{"compound": "ordered Hf₀.₇₅Ti₀.₂₅Ir", "space_group": "Imm2, orthorhombic", "system": "(100) plane strained biaxially by -1%", "method": "MACE-MPA-0 (machine-learned potential)", "volume [Å^3/atom]": 16.8}
{"compound": "BiLi₂CsBr₆", "space_group": "R-3, rhombohedral", "method": "HSE03", "calculated VBM–CBM gap [eV]": 4.03}
{"compound": "ScZnAsO", "space_group": "R-3m", "method": "BLYP", "calculated VBM–CBM gap [eV]": 0.32}
{"compound": "MgAgCaSi₂", "space_group": "I-4m2, tetragonal", "method": "r²SCAN", "min. optical phonon freq. at Γ (imag. as negative) [cm⁻¹]": 113.8}
{"compound": "TiCdNa₂O₄", "space_group": "I-4, tetragonal", "method": "r2SCAN+D3(BJ)", "static dielectric constant": 6.6}
{"compound": "Co₃Ni", "space_group": "Pmmm, orthorhombic", "method": "r²SCAN", "ρ [g/cm³]": 9.128, "mean NN distance [angstrom]": 2.468, "lattice parameter along the a axis [angstrom]": 2.469, "cell parameter along the b axis [angstrom]": 3.501, "c [angstrom]": 4.956, "⟨dNN⟩ (Co site, 12-fold coordination) [angstrom]": 2.474}
{"compound": "Li₄OBr₂", "space_group": "I4/mmm, tetragonal", "method": "r²SCAN", "volume [Å^3/atom]": 14.9}
{"compound": "BaBiO2I", "space_group": "I4mm", "method": "LDA", "calculated VBM–CBM gap [eV]": 1.92}